{"compound": "Bi2MgHfO6", "space_group": "P21/c", "system": "at 300 K", "method": "r²SCAN", "median phonon MFP for thermal transport [nm]": 23, "median group speed of heat-conducting phonon modes [km s⁻¹]": 2.2, "median τph (heat carriers) [ps]": 8.5}